Computed values

With DFT-PBEsol, we obtain for CdInGa4 in I-4m2 (remark: doubtful: the cell and its end members may not have kept one structure) a formation energy referenced to the Fd-3m phases of InGa2 and CdGa2 of 1.892 meV/atom.

With DFT-PBEsol, we obtain for CdIn3Ga8 in P-4m2 (remark: doubtful: the cell and its end members may not have kept one structure) a formation energy referenced to the Fd-3m phases of InGa2 and CdGa2 of 3.568 meV/atom.

Calculations on Cd3InGa8 in P-4m2 with DFT-PBEsol (remark: doubtful: the cell and its end members may not have kept one structure) yield a formation energy referenced to the Fd-3m phases of InGa2 and CdGa2 of -0.470 meV/atom.